compound, symmetry, functional, result
Cs₃Nb₂Cl₉, "P6₃/mmc, No. 194", r²SCAN+rVV10, calculated least direct gap 0.82 eV
TlHg₂InF₈, "P1̄, No. 2", DFT-HSE06, calculated least direct gap 3.45 eV; calculated band gap with spin-orbit coupling 2.81 eV; calculated least direct gap with spin-orbit coupling 3.43 eV
Y₂Pd₃Au₄, "C2/m, No. 12", DFT-r2SCAN, energy of formation -0.7 eV per atom
C5H8O4, C2/c, r²SCAN+SOC, valence spin splitting 0.00 meV; valence spin splitting coefficient α 0.00 eV Å; conduction spin splitting 0.00 meV; conduction spin splitting coefficient α 0.00 eV Å
Cu₅AgAu₄, "Pmmm, No. 47", DFT-r2SCAN, states at Fermi level with spin-orbit coupling 0.29 per eV per atom
Fe₅Ge₃O₁₂, "Fdd2, No. 43", r²SCAN+U shifted to the HSE06 gap, calculated onset above band gap 0.08 eV; onset of direct absorption at 10 per μm 1.75 eV; direct absorption at 589 nm 0.00 per μm; efficiency of an ideal solar cell 0.5 μm thick by direct absorption 15.6 %
C15H14Br2O4, P-1, r²SCAN+rVV10 shifted to the HSE06 gap, refractive index at long wavelengths 1.82; electronic permittivity 3.31; refractive index at 589 nm 1.90; birefringence at long wavelengths 0.389; birefringence at 589 nm 0.521; Abbe number 11
MgZrNiPt, "F4̄3m, No. 216", DFT-r2SCAN, volume 16 Å³ per atom
Sc₄NiAu₃, "P4/mmm, No. 123", DFT-r2SCAN, unscreened plasma energy of free electrons 5.80 eV; least unscreened plasma energy over polarisations 5.73 eV; lowest plasmon 12.30 eV; plasmonic quality −ε1/ε2 at 633 nm 0.28; sunlight absorbed by an opaque piece 40 %; daylight through a 10 nm film 54 %
Pb₂Mn₃(HPO₄)₂(PO₄)₂, "P2₁/c, No. 14", DFT-HSE06, calculated band gap 4.8 eV
TmCuS₂, "Pnma, No. 62", DFT-r2SCAN, distance to the next valence band 0.01 eV
NiPtGeO₆, "P3̄1c, No. 163", r²SCAN+U, energy of formation -1.1 eV per atom